Calculated properties

| formula | case | functional | remark | result |
|---|---|---|---|---|
| H–Si(110) (every top-layer Si singly H-terminated) | reaction Si-H* + Hf(NEtMe)4 → Si-NEtMe* + HfH(NEtMe)3 (Hf(NEtMe)4 = tetrakis(ethylmethylamido)hafnium), 1.25 nm² slab cell, gas phase at 10 Pa | transition-state theory on optB88-vdW//r²SCAN+rVV10 | r2SCAN+rVV10 missed its lab check on sticking probabilities; crowded by its periodic images; from a constrained structure, not a true saddle; with estimated vibrations | log10(net TOF / s⁻¹) at 150 °C, without competing reactions -9.3; log10(net TOF / s⁻¹) at 250 °C, without competing reactions -8.1; log10(net TOF / s⁻¹) at 350 °C, without competing reactions -7.2; log10(net TOF / s⁻¹) at 450 °C, without competing reactions -6.6 |
| methylated amorphous SiO2 as a model for SiOCH, with 2.8 Si–CH3 nm⁻² and 1.4 OH nm⁻² | reaction O-H* + Ru(EtCp)(NC4H4) → O-Ru(NC4H4)* + EtCpH (Ru(EtCp)(NC4H4) = (ethylcyclopentadienyl)(pyrrolyl)ruthenium), 1.45 nm² slab cell, gas phase at 10 Pa | transition-state theory on HSE06-D3(BJ)//r²SCAN+rVV10 | r2SCAN+rVV10 missed its lab check on sticking probabilities; a lower path may exist; one patch of a glass that a learned potential made; the product can fall back, so it assumes a further step that takes 1 s; the slab may have a lower form | log10(net TOF / s⁻¹) at 150 °C, without competing reactions -22.3; log10(net TOF / s⁻¹) at 250 °C, without competing reactions -17.4; log10(net TOF / s⁻¹) at 350 °C, without competing reactions -14.2; log10(net TOF / s⁻¹) at 450 °C, without competing reactions -12.2 |
| clean (0001) surface of ruthenium | reaction AlH3(NMe3) → AlH2(NMe3)* + H* (AlH3(NMe3) = trihydrido(trimethylamine)aluminium) at a full inhibitor layer of butanethiol (bound by BuSH → C4H9S* + ½ H2; 5.7 per nm²), 1.57 nm² slab cell, gas phase at 10 Pa | transition-state theory on optB88-vdW//r²SCAN+rVV10 | not checked against measurements; from a constrained structure, not a true saddle; other bonds change too; the inhibitors move aside, over an unknown barrier; the top may be a constrained point on the way into the layer; with estimated vibrations | log10(net TOF / s⁻¹) at 150 °C, without competing reactions -26.0; log10(net TOF / s⁻¹) at 250 °C, without competing reactions -21.1; log10(net TOF / s⁻¹) at 350 °C, without competing reactions -17.7 |
| clean (100)-oriented TiN surface | reaction RuCpEt(CO)2 → RuC9H10O2* (in which its C bonds to the surface's N; RuCpEt(CO)2 = dicarbonyl(cyclopentadienyl)(ethyl)ruthenium), 1.16 nm² slab cell, gas phase at 10 Pa | transition-state theory on rev-vdW-DF2//r²SCAN+rVV10 | this method missed its lab check on sticking probabilities; the product can fall back, so it assumes a further step that takes 1 s; the saddle may be that of another motion | log10(net TOF / s⁻¹) at 150 °C, without competing reactions -4.4; log10(net TOF / s⁻¹) at 250 °C, without competing reactions -6.6; log10(net TOF / s⁻¹) at 350 °C, without competing reactions -8.1; log10(net TOF / s⁻¹) at 450 °C, without competing reactions -9.2 |
| clean (111) surface of copper | reaction HfCl4 → HfCl3* + Cl* at a full inhibitor layer of butylsilane (bound by SiH3(nBu) → SiC4H11* + ½ H2; 6.1 per nm²), 1.48 nm² slab cell, gas phase at 10 Pa | transition-state theory on optB88-vdW//r²SCAN+rVV10 | not checked against measurements; a surface atom is drawn up, over an unknown barrier; from a constrained structure, not a true saddle; the final products' energy is unknown; with estimated vibrations | log10(net TOF / s⁻¹) at 150 °C, without competing reactions -52.7; log10(net TOF / s⁻¹) at 250 °C, without competing reactions -42.6; log10(net TOF / s⁻¹) at 350 °C, without competing reactions -35.7 |
| amorphous HfO2 with 6.7 OH per 100 Å² of surface | reaction C3H4F3S* → C3H3F3 + S* + H* at a full inhibitor layer of CF3C2H4SH (bound by CF3C2H4SH + OH* → C3H4SF3* + H2O; 3.3 per nm²), 1.19 nm² supercell | transition-state theory on HSE06-D3(BJ)//r²SCAN+rVV10 | r2SCAN+rVV10 missed its lab check on layers' densities and losses; one patch of a glass that a learned potential made; the loss may only thin the layer; with estimated vibrations | log10(net TOF / s⁻¹) at 150 °C, without competing reactions -10.6; log10(net TOF / s⁻¹) at 250 °C, without competing reactions -6.2; log10(net TOF / s⁻¹) at 350 °C, without competing reactions -3.2; log10(net TOF / s⁻¹) at 450 °C, without competing reactions -1.0 |
| amorphous MoO3 with 4.1 OH per nm² (a model of molybdenum's native oxide), carrying the product of O-H* + Ru(dmpd)2 → O-Ru(dmpd)* + Hdmpd | reaction Ru(dmpd)* + H2 → RuH(dmpd)* + H* (with that H on an atom that held the fragment), 1.46 nm² slab cell, gas phase at 10 Pa | transition-state theory on r²SCAN+rVV10 | not checked against measurements; from a constrained structure, not a true saddle; one patch of a glass that a learned potential made; the precursor's own reaction is doubtful; the product can fall back, so it assumes a further step that takes 1 s; with estimated vibrations | log10(net TOF / s⁻¹) at 150 °C, without competing reactions -8.5; log10(net TOF / s⁻¹) at 250 °C, without competing reactions -7.3; log10(net TOF / s⁻¹) at 350 °C, without competing reactions -7.9; log10(net TOF / s⁻¹) at 450 °C, without competing reactions -8.3 |
| bare W(110) | reaction CH3S* + H2O → MeSH + OH* at a full inhibitor layer of methanethiol (bound by MeSH → CH3S* + ½ H2; 8.1 per nm²), 1.48 nm² cell, gas at 10 Pa | transition-state theory on rev-vdW-DF2//r²SCAN+rVV10 | r2SCAN+rVV10 missed its lab check on layers' densities and losses; a higher saddle may lie on the way; other bonds change too; the loss may only thin the layer | log10(net TOF / s⁻¹) at 150 °C, without competing reactions -14.0; log10(net TOF / s⁻¹) at 250 °C, without competing reactions -11.2; log10(net TOF / s⁻¹) at 350 °C, without competing reactions -9.3; log10(net TOF / s⁻¹) at 450 °C, without competing reactions -8.0 |
| clean (110) surface of molybdenum | reaction MoF6 → MoF4* + F* + F* at a full inhibitor layer of trimethoxy(propyl)silane (bound by Si(nPr)(OMe)3 → SiC5H13O2* + CH2O* + ½ H2; 2.0 per nm²), 1.54 nm² slab cell, gas phase at 10 Pa | transition-state theory on r²SCAN+rVV10 | not checked against measurements; from a constrained structure, not a true saddle; the adsorbed precursor is ionized, so this holds only at about one per cell; the inhibitors move aside, over an unknown barrier; the rate leaves out the wait in a deeper state, so may be far too fast; the top may be a constrained point on the way into the layer; with estimated vibrations | log10(net TOF / s⁻¹) at 250 °C, without competing reactions 4.2; log10(net TOF / s⁻¹) at 400 °C, without competing reactions 4.1; log10(net TOF / s⁻¹) at 550 °C, without competing reactions 4.1 |
| Mo(cht)(CO)3-dosed a-TiO2, 4.1 OH/nm², i.e. O-H* + Mo(cht)(CO)3 → O-Mo(CO)3(cht·H)* | reaction Mo(CO)3(cht·H)* + H2 → Mo(CO)2(cht·H)(H2)* + CO, 1.46 nm² slab cell, gas phase at 10 Pa | transition-state theory on rev-vdW-DF2//r²SCAN+rVV10 | not checked against measurements; a lower path may exist; one patch of a glass that a learned potential made; the ligand could probably leave far faster unaided | log10(net TOF / s⁻¹) at 150 °C, without competing reactions -7.0; log10(net TOF / s⁻¹) at 250 °C, without competing reactions -4.8; log10(net TOF / s⁻¹) at 350 °C, without competing reactions -3.4; log10(net TOF / s⁻¹) at 450 °C, without competing reactions -2.4 |
| clean (111) surface of rhodium | reaction HfCl4 → HfCl3* + Cl* at a full inhibitor layer of butanethiol (bound by BuSH → C4H9S* + ½ H2; 7.0 per nm²), 0.99 nm² slab cell, gas phase at 10 Pa | transition-state theory on r²SCAN+rVV10 | not checked against measurements; a surface atom is drawn up, over an unknown barrier; from a constrained structure, not a true saddle; r2SCAN+rVV10's magnetism here may be an artefact; the final products' energy is unknown; the top may be a constrained point on the way into the layer; with estimated vibrations | log10(net TOF / s⁻¹) at 150 °C, without competing reactions -64.6; log10(net TOF / s⁻¹) at 250 °C, without competing reactions -52.4; log10(net TOF / s⁻¹) at 350 °C, without competing reactions -44.0 |
| amorphous Al2O3 with 7.2 OH per 100 Å² of surface | reaction O-H* + MoF6 → O-MoF5* + HF at a full inhibitor layer of ethanol (bound by EtOH + OH* → C2H5O* + H2O; 5.4 per nm²), 1.11 nm² slab cell, gas phase at 10 Pa | transition-state theory on HSE06-D3(BJ)//r²SCAN+rVV10 | not checked against measurements; from a constrained structure, not a true saddle; one patch of a glass that a learned potential made; the slab has a lower form; with estimated vibrations | log10(net TOF / s⁻¹) at 250 °C, without competing reactions -2.5; log10(net TOF / s⁻¹) at 400 °C, without competing reactions -2.2; log10(net TOF / s⁻¹) at 550 °C, without competing reactions -1.9 |